Computed values

## thermal ALD of Ru on Ru(0001) from RuCp2, then O3, doses: 10 Pa for 2 s then 100 Pa for 10 s, with 5 s purges
a mean-field microkinetic model on rev-vdW-DF2 (worse than guessing on published processes) results
remark: this model missed its lab check; the model has no sink for the precursor's carbon, so any that stays limits growth; self-limited growth, with solid RuO2 favoured
net Ru growth per cycle (300 °C): 1.9 atoms/nm²